Formula & Symmetry & System & Method & Remark & ΔH_f [eV atom⁻¹] \\
\hline
intermetallic Ag₃Al₄ & R3m & - & MACE-MPA-0 (machine-learned potential) & - & -0.04 \\
cadmium mercury zinc sulfide CdHgZnS₃ & Cm & - & PET-OMat-S (machine-learned potential) & - & -0.52 \\
As₂Sb₂SeTe₅ & Pm & two-dimensional (2D) nanosheet, layer number N = 1 & PBE+D3 & doubtful: it includes the strain energy of another functional's geometry & 0.00 \\
rubidium silver hafnium telluride RbAgHfTe₃ & P2₁/m & - & LAK & doubtful: it includes the strain energy of another functional's geometry & -0.81 \\